Computed values

Compound  Case  Theory  Remark  Result
step HCOOH* → CHOH* + O* on p-cymene-precovered Ru(10-15) (0.6 p-cymene/nm²)  1.69 nm² cell, cymene: p-cymene  optB88-vdW//rev-vdW-DF2  the same calculation in rev-vdW-DF2 missed its lab check on clean surfaces' barriers; an adsorbed state may be short-lived; the barrier may be far too high, as the path may not begin at the reactant's lowest pose; the search may have missed a lower arrangement of the layer  activation energy from the adsorbed reactant 0.86 eV
Ni(CH2CHCH)(ads) → Ni(ads) + CH2CHCH(ads) on NiAl(110), mixed Al/Ni termination, Al(CH3) precoverage 6.4 nm⁻²  0.94 nm² surface supercell  RPBE//rev-vdW-DF2  the layer rearranges into a higher form than its reference, and a lower one may exist; an adsorbed state may be short-lived  activation energy from the adsorbed reactant 0.50 eV; E_a,rev (from separately adsorbed products) 0.42 eV
the reaction I2* → 2 I* on Ni/Si-terminated NiSi(111) precovered with 13.0 O per nm²  1.16 nm² cell  rev-vdW-DF2  this method missed its lab check on clean surfaces' barriers; the surface itself rearranges; the layer rearranges into a lower form than its reference; an adsorbed state may be short-lived; the layer has a lower arrangement that the search missed; counts from the reactant's rearranged layer; the top may be too high, as its layer is in a higher form than the reactant's; may include a further rebuilding of the surface; only an estimate, as no saddle converged  activation energy from the adsorbed reactant 0.19 eV
decomposition of chemisorbed or physisorbed SiF₂I₂ to surface-bound SiFI₂ and F on Si/Ti-terminated Ti₅Si₃(0001)  -  RPBE//rev-vdW-DF2  the program warned about an electronic state; an adsorbate has partly split; the barrier may be too low, as DFT didn't follow the whole path; it probably has a faster way to split  activation energy from the adsorbed reactant 0.14 eV
reaction SiI2OC(CH3)(CHC(CH3)(O))* → SiIOC(CH3)(CHC(CH3)(O))* + I* on Sc/Si-terminated ScSi(010) (axes c < a < b)  -  optB88-vdW//rev-vdW-DF2  the same calculation in rev-vdW-DF2 missed its lab check; further bonds break past the saddle  activation energy from the adsorbed reactant 0.12 eV
reaction Hf(N(CH3)2)3(Cp)* → Hf(CH3NCH2)(N(CH3)2)2(Cp)* + H* on Hf/N-terminated HfN(100)  -  rev-vdW-DF2  this method missed its lab check  activation energy from the adsorbed reactant 1.14 eV; transition-state level on the energy profile, with the gas-phase reactant as zero -1.21 eV
the reaction Ni(CO)4* → Ni(CO)3* + CO* on Si-terminated NiSi2(111) precovered with 5.2 CO per nm²  1.15 nm² cell  RPBE//rev-vdW-DF2  the surface itself rearranges; the reactant is unbound in this method, so this means little  activation energy from the adsorbed reactant 1.38 eV
reaction Ti(CH3)2Cp2* → Ti(cyclo[CCHCHCHCH])(CH3)2(Cp)* + H* on Si-terminated C54-TiSi2(111) precovered with 7.7 CH3 per nm²  1.82 nm² surface supercell  RPBE//rev-vdW-DF2  the surface itself rearranges; the reactant is unbound in this method, so this means little  activation energy from the adsorbed reactant 3.72 eV
reaction Al(CH2CHCH2)(N(CH3)2)* → Al(N(CH3)2)* + CH2CHCH2* on Al-terminated Ni2Al3(10-11)  -  rev-vdW-DF2  this method missed its lab check; the barrier may be too low, as DFT didn't follow the whole path  activation energy from the adsorbed reactant 1.02 eV
the reaction Al(CH3CH(CH2)CH3)2(EtCp)* → Al(CH3CH(CH2)CH3)(EtCp)* + CH3CH(CH2)CH3* on Al-terminated RuAl(100)  -  optB88-vdW//rev-vdW-DF2  the same calculation in rev-vdW-DF2 missed its lab check; an adsorbate's ring lies on the surface, and has nearly left its metal  activation energy from the adsorbed reactant 0.48 eV
the reaction cyclo[CH(SiCl2)CHCHCHCH]* → (Cp)* + SiCl2* on Si-terminated HfSi(210) (axes b < c < a)  -  RPBE//rev-vdW-DF2  -  activation energy from the adsorbed reactant 0.47 eV
the reaction C6H6* → cyclo[CCHCHCHCHCH]* + H* on Si-terminated Mo5Si3(110)  -  optB88-vdW//rev-vdW-DF2  the same calculation in rev-vdW-DF2 missed its lab check  activation energy from the adsorbed reactant 0.61 eV; transition-state level on the energy profile, with the gas-phase reactant as zero 0.19 eV
Co(PF3)2(a) → Co(PF3)(a) + PF3(a), CoSi2(110), Co/Si termination  -  optB88-vdW//rev-vdW-DF2  the same calculation in rev-vdW-DF2 missed its lab check  activation energy from the adsorbed reactant 0.45 eV
reaction Sc(MeCp)3* → Sc(MeCp)2* + (MeCp)* on Al/Sc-terminated Al3Sc(111) precovered with 3.4 C2H5 per nm²  2.03 nm² surface supercell  rev-vdW-DF2  this method missed its lab check on clean surfaces' barriers; the surface itself rearranges; the layer rearranges into a higher form than its reference, and a lower one may exist; the barrier may be too high, as the path starts above the reactants' lowest state; only an estimate, as no saddle converged  activation energy from the adsorbed reactant 1.34 eV
AlH(CH3O)(ads) → AlH(ads) + CH3O(ads) on Al-terminated ZrAl3-type ZrAl3(110)  -  optB88-vdW//rev-vdW-DF2  the same calculation in rev-vdW-DF2 missed its lab check  activation energy from the adsorbed reactant 0.62 eV
bond scission step CH2C(O)CHCCH* → CH2CCHCCH* + O* on the Al/Ir-terminated (110) facet of IrAl decorated with Al adatoms at 11.7 nm⁻²  1.02 nm² surface supercell  optB88-vdW//rev-vdW-DF2  the same calculation in rev-vdW-DF2 missed its lab check on clean surfaces' barriers; the surface itself rearranges  activation energy from the adsorbed reactant 1.22 eV
Zn–I bond scission of ZnI* to Zn* + I* over Mo(110)  -  optB88-vdW//rev-vdW-DF2  the same calculation in rev-vdW-DF2 missed its lab check; a bond is so stretched that an adsorbate may be little more than its pieces  activation energy from the adsorbed reactant 0.00 eV
the reaction CH3CH2OH* → CH2CH2OH* + H* on Rh(111) precovered with 3.0 PF3 per nm²  1.01 nm² cell  rev-vdW-DF2  this method missed its lab check on clean surfaces' barriers  activation energy from the adsorbed reactant 0.63 eV; E_a,rev (from separately adsorbed products) 0.65 eV; difference in gas-referenced transition-state energy between the covered and clean surfaces (covered − clean) -0.12 eV
Ir(acac)(CO)2* = Ir(acac)(CO)* + CO* on B-covered Ir(211), 2.2 B per nm²  1.82 nm² cell, acac: acetylacetonate  r²SCAN+rVV10//rev-vdW-DF2  the same calculation in rev-vdW-DF2 missed its lab check on clean surfaces' barriers  activation energy from the adsorbed reactant 0.12 eV; transition-state level on the energy profile, with the gas-phase reactant as zero -3.90 eV
the reaction SiBr(CH3)2* → SiBrCH3* + CH3* on W(110)  -  r²SCAN+rVV10//rev-vdW-DF2  the same calculation in rev-vdW-DF2 missed its lab check  activation energy from the adsorbed reactant 0.43 eV
Mo(CO)4* → Mo(CO)3* + CO* on the Mo/Si-terminated tetragonal MoSi2(110) surface  -  r²SCAN+rVV10//rev-vdW-DF2  the same calculation in rev-vdW-DF2 missed its lab check; a ligand is bound by another atom than usual  activation energy from the adsorbed reactant 0.23 eV
*Si(CH3)3(OC(CH3)(CHC(CH3)(O))) → *acac + *Si(CH3)3 step on platinum (111)  acac: acetylacetonate  RPBE//rev-vdW-DF2  the reactant is unbound in this method, so this means little  activation energy from the adsorbed reactant 1.71 eV
loss of Cl from SiHCl3* giving SiHCl2* + Cl* on Si-terminated MnP-type RhSi(011), axes b < a < c, pre-dosed with 12.6 Si per nm²  1.58 nm² surface supercell  rev-vdW-DF2  this method missed its lab check on clean surfaces' barriers; the search may have missed a lower arrangement of the layer; the saddle is mainly another motion than the bond's breaking  activation energy from the adsorbed reactant 0.42 eV; transition-state level on the energy profile, with the gas-phase reactant as zero -0.03 eV
the reaction SiH3N(CH3)2* → N(CH3)2* + SiH3* on Si-terminated tetragonal WSi2(112) precovered with 9.6 CO per nm²  1.24 nm² cell  rev-vdW-DF2  this method missed its lab check on clean surfaces' barriers; the surface itself rearranges; the layer rearranges into a lower form than its reference; an adsorbed state may be short-lived; the layer has a lower arrangement that the search missed; counts from the reactant's rearranged layer; the top may be too high, as its layer is in a higher form than the reactant's; the search may have missed a lower arrangement of the layer; may include a further rebuilding of the surface; the layer is metastable  activation energy from the adsorbed reactant 1.27 eV
reaction of adsorbed Mo(NH3)Br3 to form adsorbed Mo(HBr)(NH2)Br2 at the molybdenum/nitrogen-terminated (001) face of beta-phase Mo2N  -  optB88-vdW//rev-vdW-DF2  the same calculation in rev-vdW-DF2 missed its lab check; the barrier may be too low, as DFT didn't follow the whole path; the barrier may be far too high, as the path may not begin at the reactant's lowest pose  activation energy from the adsorbed reactant 2.10 eV
the reaction SiH2Cl2* → SiHCl2* + H* on Ni-terminated δ-Ni2Si(100) (axes b < a < c) precovered with 22.9 Ni per nm²  1.05 nm² cell  r²SCAN+rVV10//rev-vdW-DF2  the same calculation in rev-vdW-DF2 missed its lab check on clean surfaces' barriers; may include the slab's own magnetism; an adsorbed state may be short-lived; it may split as it lands; the saddle is mainly another motion than the bond's breaking  activation energy from the adsorbed reactant 0.07 eV
reaction dmap* → CH3N(CH2)CH2CH(CH3)O* + H* on Al/Cu-terminated θ-CuAl2(101)  dmap: 1-dimethylamino-2-propoxide  r²SCAN+rVV10//rev-vdW-DF2  the same calculation in rev-vdW-DF2 missed its lab check  activation energy from the adsorbed reactant 1.48 eV
the reaction N(CH3)2* → CH3NCH2* + H* on Si-terminated NbSi2(10-12) precovered with 13.7 Si per nm²  1.53 nm² cell  RPBE//rev-vdW-DF2  the surface itself rearranges; the layer rearranges into a higher form than its reference, and a lower one may exist; the layer has a lower arrangement that the search missed  activation energy from the adsorbed reactant 1.32 eV
the reaction Cu(C2H5)* → Cu(C2H4)* + H* on Al/Cu-terminated η2-CuAl(001) (axes b < c < a)  -  rev-vdW-DF2  this method missed its lab check; the barrier may be too low, as DFT didn't follow the whole path  activation energy from the adsorbed reactant 0.97 eV
the reaction Mo(C6H6)* → Mo(cyclo[CCHCHCHCHCH])* + H* on Si-terminated Mo3Si(110) precovered with 17.7 Si per nm²  1.35 nm² cell  optB88-vdW//rev-vdW-DF2  the same calculation in rev-vdW-DF2 missed its lab check on clean surfaces' barriers; the barrier may be far too high, as the path may not begin at the reactant's lowest pose; the surface itself rearranges; the search may have missed a lower arrangement of the layer; the barrier may be too low, as DFT didn't follow the whole path  activation energy from the adsorbed reactant 1.66 eV
Co(CO)4* → Co(CO)3* + CO* on Co/Si-terminated CoSi(100) with 13.7 Si/nm² preadsorbed  1.17 nm² surface supercell  optB88-vdW//rev-vdW-DF2  the same calculation in rev-vdW-DF2 missed its lab check on clean surfaces' barriers; the surface itself rearranges; the saddle has no imaginary mode on a rigid slab  activation energy from the adsorbed reactant 0.23 eV